Computed values

HSE06-D3(BJ)//r2SCAN+rVV10 gives the reaction O-H* + Ti(C5Me5)(OMe)3 → O-Ti(C5Me5)(OMe)2* + MeOH (first ligand exchange) on α-cristobalite SiO₂(101) with a single-silanol density of 4.9 nm⁻² (slab area 1.63 nm² per cell) (remark: not checked against measurements) an adsorption energy before reaction (negative if bound) of -1.33 eV, a reaction energy (from the separated reactants to the separated products) of -1.23 eV, a reaction energy (from the separated reactants to the separated products, at the best site found) of -1.39 eV, a reaction energy (from the separated reactants to the adsorbed products, before desorption) of -1.59 eV and a desorption energy of the gaseous product of 0.36 eV.
rev-vdW-DF2//r2SCAN+rVV10 predicts that the reaction Si-H* + SiH2(NMe2)2 → Si-SiH2(NMe2)* + HNMe2 (ligand exchange on a hydrogen-ended surface) on H-terminated Si(100)-(2×1) with one H per dimer atom (slab area 1.18 nm² per cell) (remark: not checked against measurements) has an adsorption energy before reaction (negative if bound) of -0.53 eV and a reaction energy (from the separated reactants to the separated products) of 0.17 eV.
r2SCAN+rVV10 predicts that the reaction O-Hf(C5H5)(NMe2)2* + H2O → O-Hf(C5H5)(NMe2)(OH)* + HNMe2 (co-reactant's ligand exchange; following O-H* + HfCp(NMe2)3 → O-Hf(C5H5)(NMe2)2* + HNMe2; the grafted Hf is bonded to one O and one OH of the surface) on amorphous HfO₂ surface with an OH density of 6.7 nm⁻² (periodic surface cell, 1.19 nm²) (remark: not checked against measurements; one patch of a glass that a learned potential made) has an adsorption energy before reaction (negative if bound) of -0.89 eV, a reaction energy (from the separated reactants to the separated products) of -0.93 eV, a reaction energy (from the separated reactants to the adsorbed products, before desorption) of -1.67 eV and a desorption energy of the gaseous product of 0.73 eV.
RPBE//r2SCAN+rVV10 predicts that the etch step (*N)TiF3 + HCl(g) → *NH + TiClF3(g) (HCl breaking the last Ti-N back bond; once the site has reacted with 2 HF; Ti in place of the reacting Si atom; the site also has a dative bond to *NH; the site also has a dative bond to *NH2) on β-Si₃N₄(0001) slab capped with 6.0 NH₂/nm² and 6.0 NH/nm² (supercell cross-section 1.50 nm²) (remark: not checked against measurements; a proton is already shared or passed in the adsorbed state; the reference surface relaxed to a lower form) has an adsorption energy before reaction (negative if bound) of -0.55 eV.
r2SCAN+rVV10 gives the etch step *TiF2 + HCl(g) → *TiF2-Cl + H (on 1 O) (HCl splitting its H-Cl bond) on fluorinated anatase TiO₂(101) surface with terminal and bridging F densities of 5.2 and 5.2 nm⁻² (supercell cross-section 1.16 nm²) (remark: not checked against measurements) an adsorption energy before reaction (negative if bound) of -0.20 eV, a reaction energy (from the separated reactants to the product) of 1.04 eV and an energy of the same dissociation (from the separated reactants to its lowest product found, which may be bonded otherwise than in the equation) of 0.72 eV.
HSE06-D3(BJ)//r2SCAN+rVV10 gives the reaction AlCH3(g) + H* → AlH(CH3)* (insertion in a surface bond) at a surface In atom on H-terminated InN(0001) (H on 3 of every 4 surface atoms, 1.30 nm² slab cell) (remark: not checked against measurements; a carrier lies partly on the slab's underside; its electronic state is in doubt) an adsorption energy before reaction (negative if bound) of -2.65 eV.
HSE06-D3(BJ)//r2SCAN+rVV10 predicts that the reaction H(g) + Cl* → HCl(g) (abstraction by a radical) at a surface Si atom on 3C-SiC(001) (2×1), H-covered apart from the site (H* on an Si next to the site, 1.52 nm² cell) (remark: not checked against measurements) has an adsorption energy before reaction (negative if bound) of -0.04 eV, a reaction energy (from the separated reactants to the separated products) of 0.07 eV, a reaction energy (from the separated reactants to the adsorbed products, before desorption) of -0.08 eV and a desorption energy of the gaseous product of 0.15 eV.
r2SCAN+rVV10 gives the reaction O-H* + MgCp2 → O-Mg(C5H5)* + CpH (first ligand exchange) on hydroxylated wurtzite ZnO(10-10), with 3.0 terminal OH, 3.0 bridging OH and 3.0 H2O per nm² (1.34 nm² cell) (remark: not checked against measurements; other bonds change too) an adsorption energy before reaction (negative if bound) of -1.43 eV, a reaction energy (from the separated reactants to the separated products) of -1.04 eV, a reaction energy (from the separated reactants to the adsorbed products, before desorption) of -1.73 eV and a desorption energy of the gaseous product of 0.69 eV.
ωB97M-V//r2SCAN+rVV10 predicts that the reaction O-Sn(NMe2)3* + H2O → O-Sn(NMe2)2(OH)* + HNMe2 (co-reactant's ligand exchange; following O-H* + Sn(NMe2)4 → O-Sn(NMe2)3* + HNMe2; the grafted Sn is bonded to one O and one OH of the surface) on hydroxylated β-Ga2O3(010), with 5.8 terminal OH and 5.8 bridging OH per nm² (1.37 nm² cell) (remark: not checked against measurements; the reference surface relaxed to a lower form) has an adsorption energy before reaction (negative if bound) of -0.82 eV, a reaction energy (from the separated reactants to the separated products) of -0.20 eV, a reaction energy (from the separated reactants to the separated products, at the best site found) of -0.43 eV and a reaction energy (from the separated reactants to the adsorbed products, before desorption) of 0.00 eV.
r2SCAN+rVV10 predicts that the etch step (*Ge)(*Si)GeCl2 + Cl(g) → (*Ge)GeCl3 + *Si• (Cl• breaking the Ge-Si back bond, from the Ge side; once the site has reacted with 1 Cl2) on Si₀.₅Ge₀.₅(100)-(2×1), with one Cl on each dimer atom (at a site where one Ge atom starts bonded to Cl at 2.18, Cl at 2.27, Si at 2.44, Ge at 2.53 Å, 1.22 nm² cell) (remark: not checked against measurements; includes the strain of a crowded layer; one random arrangement of the alloy; without the halogen atom's spin-orbit coupling) has an adsorption energy before reaction (negative if bound) of -0.43 eV.
HSE06-D3(BJ)//r2SCAN+rVV10 gives the etch step (*Ge)GeF3 + HCl(g) → *GeH + GeClF3(g) (HCl breaking the last Ge-Ge back bond; once the site has reacted with 2 F2) on Ge(111) whose top-layer Ge atoms each carry one F (1.25 nm^2 surface supercell) (remark: not checked against measurements; an adsorbed atom starts beneath the surface) an adsorption energy before reaction (negative if bound) of -0.22 eV and a reaction energy (from the separated reactants to the separated products, at the best site found) of -0.29 eV.
HSE06-D3(BJ)//r2SCAN+rVV10 with a ωB97M-V cluster correction predicts that the reaction GeCl4(g) → GeCl3* + Cl* (dissociative adsorption; GeCl3 goes to the Ge atom and Cl to the Sn atom) at the two atoms of one dimer (bare Ge and bare Sn) on H-terminated Ge(001)-(2×1) except at the reaction site (periodic surface cell, 2.56 nm²) (remark: not checked against measurements) has an adsorption energy before reaction (negative if bound) of -0.62 eV.
rev-vdW-DF2//r2SCAN+rVV10 predicts that the ligand transfer F* + SiBr(CH3)3 → Br* + SiF(CH3)3, which hands Br to a top Li atom (originally bonded to 5 F) on LiF(100) slab (1.18 nm^2 surface supercell) (remark: not checked against measurements) has an adsorption energy before reaction (negative if bound) of -0.24 eV, a reaction energy (from the separated reactants to the adsorbed products, before desorption) of 0.37 eV and a reaction energy (from the separated reactants to the separated products, in the surface's lowest form found) of 0.03 eV.
rev-vdW-DF2//r2SCAN+rVV10 predicts that the ligand transfer F* + Ga(NMe2)3 → NMe2* + GaF(NMe2)2, which hands NMe2 to a top In atom (originally bonded to 3 O and 3 F) on fluorinated In₂O₃(111) surface of the bixbyite phase at a F coverage of 3.4 nm⁻² (1.78 nm^2 surface supercell) (remark: not checked against measurements; the reagent may bind far more strongly at the surface's O) has an adsorption energy before reaction (negative if bound) of -2.45 eV.
ωB97M-V//r2SCAN+rVV10 predicts that the ligand transfer F* + NbCl5 → Cl* + NbFCl4, which hands Cl to a top Al atom (originally bonded to 2 O and 2 F) on fluorinated α-phase Al₂O₃(0001) with 10.2 F per square nanometre (1.37 nm^2 surface supercell) (remark: not checked against measurements; the starting site has a lower form) has an adsorption energy before reaction (negative if bound) of -1.41 eV, a reaction energy (from the separated reactants to the separated products) of -0.11 eV, a reaction energy (from the separated reactants to the adsorbed products, before desorption) of -1.42 eV and a desorption energy of the gaseous product of 1.31 eV.
r2SCAN+rVV10 gives the reaction O-H* + ZnEt2 → O-ZnEt* + C2H6 (first ligand exchange) on hydroxylated monoclinic-phase ZrO₂(-111) slab with 2.3 on-top OH, 2.3 bridging OH and 2.3 H₂O per nm² (periodic surface cell, 1.33 nm²) (remark: not checked against measurements) an adsorption energy before reaction (negative if bound) of -1.08 eV and a reaction energy (from the separated reactants to the separated products, at the best site found) of -1.99 eV.
r2SCAN+rVV10 predicts that the ligand transfer F* + HI → I* + HF, which hands I to the added Zr atom (originally bonded to 6 F) on β-ZrF₄(100) carrying one extra ZrF₄ formula unit (1.54 nm^2 surface supercell) (remark: not checked against measurements) has an adsorption energy before reaction (negative if bound) of -0.35 eV, a reaction energy (from the separated reactants to the separated products) of 0.40 eV, a reaction energy (from the separated reactants to the adsorbed products, before desorption) of -0.20 eV and a desorption energy of the gaseous product of 0.60 eV.
ωB97M-V//r2SCAN+rVV10 predicts that the reaction O-AlMeCl* + H2O → O-AlCl(OH)* + CH4 (co-reactant's ligand exchange; following O-H* + AlMe2Cl → O-AlMeCl* + CH4; the grafted Al is bonded to one O and one OH of the surface) on hydroxylated hexagonal La2O3(0001), with 10.0 OH per nm² (1.20 nm² cell) (remark: not checked against measurements) has an adsorption energy before reaction (negative if bound) of -0.84 eV, a reaction energy (from the separated reactants to the separated products) of -1.48 eV, a reaction energy (from the separated reactants to the separated products, at the best site found) of -1.54 eV, a reaction energy (from the separated reactants to the adsorbed products, before desorption) of -1.65 eV and a desorption energy of the gaseous product of 0.17 eV.
RPBE//r2SCAN+rVV10 predicts that the etch step *InCl + Cl2(g) → *InCl-Cl + Cl (on 1 As), where Cl is shared with In (Cl2 splitting its Cl-Cl bond; once the site has reacted with 1 Cl2) on clean InAs(110) surface (1.57 nm^2 surface supercell) (remark: not checked against measurements) has an adsorption energy before reaction (negative if bound) of 0.10 eV and a reaction energy (from the separated reactants to the product) of -1.71 eV.